We ran DFT-r2SCAN on As on Ga's site with added H near the interface of Al2O3 on cation-terminated In0.5Ga0.5As(001) (0.6 Å into the In0.5Ga0.5As from interface 1, the upper cation-terminated (001) face of In0.5Ga0.5As against Al2O3) (remark: one site in one model; the passivant doesn't stay bonded at the defect; includes a wider rearrangement of the stack; not checked against measurements) and found that its E_bind(H) referenced to H interstitial 7.3 Å deep in In0.5Ga0.5As, E_F at valence-band maximum of In0.5Ga0.5As, positive for binding is 0.99 eV, its ΔE_b (positive if bound) with respect to H_i 7.3 Å deep in the In0.5Ga0.5As, E_F at midgap(In0.5Ga0.5As) is 1.19 eV and its binding energy (positive if bound) relative to interstitial H 7.3 Å into the In0.5Ga0.5As, Fermi level at the CBM of In0.5Ga0.5As is 1.19 eV.